## film of amorphous Hf<sub>0.9</sub>Mg<sub>0.1</sub>O<sub>1.16</sub>N<sub>0.5</sub> on 4H-SiC
dielectric-dependent PBE0 results
remark: a learned potential made the glass
theoretical dielectric film band gap (E<sub>g</sub>): 4.41 eV

## film of amorphous Nb<sub>0.7</sub>Ga<sub>0.3</sub>O<sub>2.2</sub> on GaN
dielectric-dependent PBE0 results
remark: a learned potential made the glass
theoretical dielectric film band gap (E<sub>g</sub>): 5.67 eV

## film of amorphous Ta<sub>0.7</sub>La<sub>0.3</sub>O<sub>1.89</sub>N<sub>0.21</sub> on 4H-SiC
dielectric-dependent PBE0 results
remark: a learned potential made the glass
theoretical dielectric film band gap (E<sub>g</sub>): 4.98 eV

## film of amorphous Ba<sub>0.8</sub>Be<sub>0.2</sub>O on 4H-SiC
dielectric-dependent PBE0 results
remark: a learned potential made the glass
theoretical dielectric film band gap (E<sub>g</sub>): 4.01 eV

## film of amorphous Si<sub>2</sub>Y<sub>2</sub>O<sub>7</sub> on 4H-SiC
dielectric-dependent PBE0 results
remark: a learned potential made the glass
theoretical dielectric film band gap (E<sub>g</sub>): 7.29 eV

## film of amorphous Ta<sub>0.8</sub>Hf<sub>0.2</sub>O<sub>2.4</sub> on GaN
dielectric-dependent PBE0 results
remark: a learned potential made the glass
theoretical dielectric film band gap (E<sub>g</sub>): 5.75 eV

## film of amorphous P<sub>0.8</sub>In<sub>0.2</sub>O<sub>2.3</sub> on GaN
dielectric-dependent PBE0 results
remark: a learned potential made the glass
theoretical dielectric film band gap (E<sub>g</sub>): 7.97 eV

## film of amorphous Al<sub>0.5</sub>B<sub>0.5</sub>O<sub>0.33</sub>N<sub>0.78</sub> on GaN
dielectric-dependent PBE0 results
remark: a learned potential made the glass
theoretical dielectric film band gap (E<sub>g</sub>): 5.27 eV

## film of amorphous CaTiO<sub>3</sub> on 4H-SiC
dielectric-dependent PBE0 results
remark: a learned potential made the glass
theoretical dielectric film band gap (E<sub>g</sub>): 5.73 eV

## amorphous Tm0.9Ti0.1O1.55 on GaN
dielectric-dependent PBE0 results
remark: a learned potential made the glass; 4f levels left out
theoretical dielectric film band gap (E<sub>g</sub>): 5.66 eV

## amorphous La0.6Ca0.4O1.3 on 4H-SiC
dielectric-dependent PBE0 results
remark: a learned potential made the glass
theoretical dielectric film band gap (E<sub>g</sub>): 4.98 eV

## amorphous B2Si2O7 on GaN
dielectric-dependent PBE0 results
remark: a learned potential made the glass
theoretical dielectric film band gap (E<sub>g</sub>): 10.4 eV

## amorphous LaTaO4 on 4H-SiC
dielectric-dependent PBE0 results
remark: a learned potential made the glass
theoretical dielectric film band gap (E<sub>g</sub>): 5.80 eV

## film of amorphous B<sub>2</sub>O<sub>3</sub> on GaN
dielectric-dependent PBE0 results
remark: a learned potential made the glass
theoretical dielectric film band gap (E<sub>g</sub>): 10.4 eV

## amorphous Sr0.8Lu0.2O1.1 on GaN
dielectric-dependent PBE0 results
remark: a learned potential made the glass
theoretical dielectric film band gap (E<sub>g</sub>): 4.52 eV

## amorphous Nd0.9Zr0.1O1.13N0.28 on GaN
dielectric-dependent PBE0 results
remark: a learned potential made the glass; 4f levels left out
theoretical dielectric film band gap (E<sub>g</sub>): 3.56 eV